Simulation summary

| formula | symmetry | system | theory | result | lab value |
|---|---|---|---|---|---|
| Al3P2As | No. 156 | +2.4% (0001) biaxial strain | GGA-PBE | lowest optical phonon at the zone centre (negative if imaginary) 80.54 cm⁻¹; mean electronic relative permittivity 8.736 | - |
| C3Si | P63mc | - | PET-OMat-S (machine-learned potential) | lowest optical phonon at the zone centre (negative if imaginary) 203.4 cm⁻¹ | - |
| HfGeSiN4 | No. 8 | - | PET-OMAD-S (machine-learned potential) | lowest optical phonon at the zone centre (negative if imaginary) 63.79 cm⁻¹ | - |
| spherocobaltite (cobalt carbonate) | - | [0001] axis strained uniaxially by -1.5% | CHGNet 0.3.0 (machine-learned potential) | lowest optical phonon at the zone centre (negative if imaginary) 78.22 cm⁻¹ | - |
| BiSbSe3 | - | freestanding sheet | GGA-PBE | lowest optical phonon at the zone centre (negative if imaginary) 44.62 cm⁻¹ | - |
| low cristobalite (silica) | - | -1.5% [001] uniaxial strain, lateral dimensions fixed | GGA-PBE | lowest optical phonon at the zone centre (negative if imaginary) 54.60 cm⁻¹ | - |
| MgB2H8 | - | freestanding sheet | GGA-PBEsol | lowest optical phonon at the zone centre (negative if imaginary) -375.5 cm⁻¹ | - |
| ScIn2AlN4 | C2/m | - | MACE-MPA-0 (machine-learned potential) | lowest optical phonon at the zone centre (negative if imaginary) 112.5 cm⁻¹ | - |
| P-gold(I) bromide | - | [100] axis strained uniaxially by -4.5% | r2SCAN+D4 | lowest optical phonon at the zone centre (negative if imaginary) 18.63 cm⁻¹ | - |
| thallium calcium chloride | No. 221 | lattice parameters set to CsCaCl3 values | MACE-MPA-0 (machine-learned potential) | lowest optical phonon at the zone centre (negative if imaginary) -41.44 cm⁻¹ | - |
| InGaPAs | P3m1 | at 4 GPa | PW91 | lowest optical phonon at the zone centre (negative if imaginary) 47.04 cm⁻¹ | - |
| AlIn2As2Sb | No. 156 | external pressure of 6 GPa | SevenNet-0 (machine-learned potential) | lowest optical phonon at the zone centre (negative if imaginary) 26.79 cm⁻¹ | - |
| Cd2SeS | No. 115 | - | GGA-PBE | lowest optical phonon at the zone centre (negative if imaginary) 48.24 cm⁻¹ | - |
| Sn2NiCu5 | No. 25 | - | PET-OMat-S (machine-learned potential) | lowest optical phonon at the zone centre (negative if imaginary) 76.71 cm⁻¹ | - |
| wurtzite beryllium oxide | - | +3.6% (0001) biaxial strain | GGA-PBE | lowest optical phonon at the zone centre (negative if imaginary) 334.4 cm⁻¹; mean electronic relative permittivity 3.114 | unstrained BeO (alpha, P63mc): electronic permittivity = 3 (300 K, approximate) |
| InSbSe2Te | No. 160 | - | DFT-LDA | lowest optical phonon at the zone centre (negative if imaginary) 51.64 cm⁻¹ | - |